First-principles data

crystal & space group & method & calculated band-gap energy [eV] \\
\hline
Ag$_{2}$HgGeTeSe$_{3}$ & Cm & HSE06 & 0.39 \\
SrCa$_{7}$Mn$_{5}$Ti$_{3}$O$_{23}$ & P1 & HSE06 & 0.00 \\